Computed values

Crystal & Symmetry & Case & Method & Bader charge of Pt in the lowest-energy configuration [e] & m_Pt, lowest-energy state [μB] & ΔV$_{rel}$ (ground state) [Å³] & Shortest Pt-Si distance in the lowest-energy state [angstrom] & Shortest Pt-Ti distance in the lowest-energy state [angstrom] \\
\hline
hexagonal Ti$_3$SiC$_2$ & No. 194 & vacancy-assisted Pt migration, occupying the Si lattice site, associated with a missing Si atom & r2SCAN & -1.81 & 0 & 6.9 & 2.58 & 2.69 \\